DFT results

## bare tungsten(110), reaction HfCp(NMe2)3 → Hf(C5H5)(NMe2)2* + NMe2* (HfCp(NMe2)3 = (cyclopentadienyl)tris(dimethylamido)hafnium) at a full inhibitor layer of HCOOH (bound by HCOOH → CHO2* + ½ H2; 7.4 per nm²), 1.48 nm² supercell
r2SCAN+rVV10 results
remark: not checked against measurements; from a constrained structure, not a true saddle; the inhibitors move aside, over an unknown barrier
ETS relative to the separated reactants: 3.82 eV
energy barrier with respect to the adsorbed state: 4.75 eV
change in transition-state energy on inhibition, inhibited minus uninhibited, most favourable site on each surface: 6.78 eV

## amorphous Si3N4 with 4.3 NH2 and 4.3 NH per nm², reaction N-H* + MoCl5 → N-MoCl4* + HCl at a full inhibitor layer of hexafluoroacetylacetone (enol) (bound by Hhfac + NH2* → C5HO2F6* + NH3; 1.7 per nm²), 1.16 nm² cell
r2SCAN+rVV10 results
remark: not checked against measurements; its edge-sharing tetrahedra may be unusually reactive; one patch of a glass that a learned potential made; the slab has a lower form
ETS relative to the separated reactants: 0.65 eV
energy barrier with respect to the adsorbed state: 1.31 eV
change in transition-state energy on inhibition, inhibited minus uninhibited, most favourable site on each surface: 1.65 eV
reaction energy from the separated reactants to the adsorbed products: 0.28 eV
overall energy change of reaction from isolated reactants to isolated products: 0.10 eV